| Formula | System | Functional | Remark | Surface density of contacts between the film's Hf and the electrode's W [per nm²] | Closest Hf(film)···W(electrode) contact [angstrom] | Average Hf(film)–W(electrode) contact distance [angstrom] |
|---|---|---|---|---|---|---|
| a shorted capacitor of polar (Pca21) Hf0.5Zr0.5O2 (001) between W(110) electrodes | 8 cation planes thick, ordered alloy, bcc W strained to fit the film, abrupt single-domain model, polarization counted from cubic fluorite, with Hf in place of all the outermost cations at its top interface, polarized away from the top interface, at the interface that the polarization points toward | r2SCAN+rVV10 | not checked against measurements | 15.1 | 2.85 | 3.30 |